## cubic Y$_4$Ge$_3$ [I-43d]
r2SCAN meta-GGA results
reflectance (450 nm): 39 %
reflectance (550 nm): 47 %
reflectance (633 nm): 47 %
reflectance (650 nm): 47 %

## triclinic C$_8$H$_7$N$_3$O$_3$S [P-1]
r2SCAN+rVV10 results
distance to the next valence band: 0.07 eV

## Mg2InTaN4 [I-42m]
HSE06 hybrid DFT results
theoretical band gap: 3.16 eV

## cubic Ru$_2$ZrGe [Fm-3m]
HSE06 hybrid DFT results
theoretical least direct gap: 0.70 eV
theoretical band gap with spin-orbit coupling: 0.61 eV
theoretical least direct gap with spin-orbit coupling: 0.66 eV

## orthorhombic Pd$_2$RhTe$_2$ [Ibam]
r2SCAN meta-GGA results
states at the Fermi level per eV per atom of its element (Pd 4d): 0.26
states at the Fermi level per eV per atom of its element (Rh 4d): 0.37
states at the Fermi level per eV per atom of its element (Te 5s): 0.021
states at the Fermi level per eV per atom of its element (Te 5p): 0.30

## FeOCl-type zirconium nitride bromide
r2SCAN+rVV10 results
hole density of states mass: 1.3 m_e
effective density of valence states at 300 K: 3.7e+19 per cm³
distance to the next valence band: 0.50 eV

## rhombohedral Eu$_3$UO$_6$ [R-3]
r2SCAN meta-GGA results
states at Fermi level with spin-orbit coupling: 1.25 per eV per atom

## triclinic Y$_3$Al$_2$Ge$_4$ [P-1]
r2SCAN meta-GGA results
states at the Fermi level: 0.39 per eV per atom